Compound, Case, Theory, Remark, +1/0 trap level above the valence band edge of amorphous Si₃N₄ [eV], 0/-1 trap level above the valence band edge of amorphous Si₃N₄ [eV]
O_N near the SiO₂/Si₃N₄ interface, "site in the amorphous Si₃N₄ film, 0.5 Å off interface 2, CN = 3 (Si)", TASK, one site in one model; the same calculation in HSE06 missed its lab check, 1.82, 2.36